Calculations on Cl⁺ fragment ion production via e⁻ + MoCl(CO)5 → Mo(CO)5 + Cl⁺ + 2e⁻ in the gas phase with B2GP-PLYP-D3(BJ)//ωB97X-D3(BJ) (remark: not checked against measurements) yield a thermochemical threshold energy at 0 K of 15.36 eV. Calculations on the gas-phase reaction Zr(nBu)Cl3 → ZrCl3 + nBu with CCSD(T)//PBE0-D3(BJ) (remark: not checked against measurements) yield a bond dissociation enthalpy at 298 K of 284.1 kJ/mol. With CCSD(T)//PBE0-D3(BJ), we obtain for the gas-phase reaction SiH3OCH(CH3)2 → CH3CHCH2 + SiH3OH (remark: not checked against measurements) a reaction enthalpy at 298 K of 58.0 kJ/mol. With DFT (PBEsol), we obtain for Ti migration by the vacancy mechanism in monoclinic HfO2 in P21/c (path: the lowest for long-range travel along one line, on Hf's site, paired with a vacancy of Hf, charge -4) (remark: not checked against measurements) a migration barrier of 2.25 eV. With DFT (r2SCAN), we obtain for a single N-for-O substitution in an amorphous oxide with cation composition In:Ga:Zn = 1:1:4 (O site originally coordinated by Ga (1.82 Å) and two Zn (1.90 and 1.94 Å)) (remark: a learned potential made the glass; not checked against measurements, and a related check on crystals missed; a single hole may be bound too weakly; one site in one model) an effective correlation energy U of 0.63 eV. With r²SCAN on r²SCAN+rVV10 geometries, we obtain for a free-standing (-111) slab of monoclinic (P21/c) ZrO$_{2}$ with 5 cation layers (44 Å² surface cell, 1 HF added to each of the top and bottom faces) (remark: not checked against measurements) a surface energy (mean of both faces, relative to the crystal and free HF at 0 K) of 0.43 J/m2, an energy relative to the bulk monoclinic (P21/c) phase and free HF at 0 K of 119.6 meV per cation and an energy change from the bare film (per HF taken up, negative if favorable) of -1.962 eV. With rev-vdW-DF2, we obtain for bond cleavage in BH$_{3}$* to yield BH$_{2}$* and H* on Ru(0001) with an acetylacetonate adlayer of 2.5 ligands nm⁻² (1.59 nm² cell, acac: acetylacetonate) (remark: this method missed its lab check on clean surfaces' barriers; any barrier to entering the layer is left out; the top lies below the separated reactants or products) an energy of the transition state relative to the gas-phase reactant of -2.62 eV. With RPBE//rev-vdW-DF2, we obtain for SiC adsorbed on Si-terminated TiSi$_{2}$(111) (Strukturbericht C54) (remark: the same calculation in rev-vdW-DF2 missed its lab check) a formation energy (against CH4(g), SiH4(g) and H2(g)) of 1.62 eV. Calculations on interstitial B in C in Fd-3m (charge +1, no free-carrier scattering, 1e20 defects/cm³, 300 K, relaxation-time approximation) with HSE06 (partly with r²SCAN force constants) + T-matrix and Boltzmann transport (remark: the same calculation in r2SCAN missed its lab check on dopants that give free carriers; from a small supercell, whose images affect the defect strongly) yield a phonon frequency (below which 50% of the heat is carried) of 3.8 THz and a phonon mean free path (below which 50% of the heat is carried) of 2100 nm. With RPBE on rescaled r²SCAN geometries, we obtain for an oxygen interstitial defect ($\mathrm{O_{i}}$) in CoSi (cobalt monosilicide) in #198 (P_O$_{2}$ = 1 bar, solid solution only, compounds not considered) (remark: not checked against measurements) a log10 of the solubility in O atoms per host atom (100 °C) of -25.6, a log10 of the solubility in O atoms per host atom (400 °C) of -16.4 and a log10 of the solubility in O atoms per host atom (800 °C) of -12.0. Calculations on inward diffusion of O at the Al-terminated Al3Ti(110) surface (the most weakly bound atom of an adsorbed layer of 10.0 O atoms/nm² (7 per cell), with the others left on the surface, from its most stable site on the surface to that up to 2.15 Å deep) with rev-vdW-DF2 + harmonic transition-state theory (remark: not checked against measurements; the layer reconstructs the surface, and other reconstructions may be lower; metastable, as a structure with one of the layer's atoms under the surface lies lower; rough, as the saddle is mainly a motion of other atoms) yield a log10 of the rate constant in s⁻¹ (200 °C) of 5.5, a log10 of the rate constant in s⁻¹ (300 °C) of 6.8 and a log10 of the rate constant in s⁻¹ (400 °C) of 7.7. Calculations on tetragonal P42/nmc Hf$_{0.5}$Zr$_{0.5}$O$_{2}$ with Sc and Ta substituting 3.12% and 3.12% of the cations, respectively (zero stress, one Hf$_{15}$Zr$_{15}$ScTaO$_{64}$ special quasirandom structure (SQS)) with DFT (r2SCAN) (remark: the same calculation in r2SCAN+rVV10 missed its lab check; functionals disagree widely) yield a mean static permittivity (at fixed strain) of 82.4, a lowest principal static permittivity (at fixed strain) of 17.9, a middle principal static permittivity (at fixed strain) of 97.2 and a highest principal static permittivity (at fixed strain) of 131.9. Calculations on a vacancy of O in free-standing monolayer SnO with hybrid DFT (HSE06) (remark: such values missed their lab check) yield a transition level above valence band (+1/0) of 1.57 eV, a transition level below conduction band (+1/0) of 2.42 eV, a transition level relative to the vacuum level (+1/0) of -4.53 eV, a transition level above valence band (0/-1) of 3.26 eV, a transition level below conduction band (0/-1) of 0.73 eV and a transition level relative to the vacuum level (0/-1) of -2.84 eV. Calculations on the gas-phase DI process e⁻ + AuCl(N$_{2}$) → 2e⁻ + AuCl⁺ + N$_{2}$ with PBE0-D3(BJ)//ωB97X-D3(BJ) (remark: not checked against measurements) yield a thermochemical threshold energy at 0 K of 11.56 eV. Calculations on the reaction of [Ge(OH)$_{6}$]²⁻ with C$_{6}$H$_{6}$O$_{2}$ in water to give [Ge(C$_{6}$H$_{4}$O$_{2}$)(OH)$_{4}$]²⁻ plus 2 H$_{2}$O (ligand, in any protonation state: catecholate) with ωB97M-V/SMD//B3LYP-D4 with 12 explicit outer waters plus a DLPNO-CCSD(T) correction found without them (remark: not checked against measurements, and ωB97M-V/SMD's mean absolute error on binding constants is 1.8 log units) yield a log10 of the equilibrium constant at 25 °C of 11.5. Calculations on rock salt GaN with Zn on 4.17% of the cation sites and Ti on 4.17% of the cation sites (stress-free, one quasi-random Ga44Zn2Ti2N48 cell) with r²SCAN+rVV10 yield an effective coordination number of Ga of 6.0, a mean bond length of Ga of 2.105 Å, an effective coordination number of Ti of 5.8, a mean bond length of Ti of 2.084 Å, an effective coordination number of Zn of 6.0 and a mean bond length of Zn of 2.184 Å.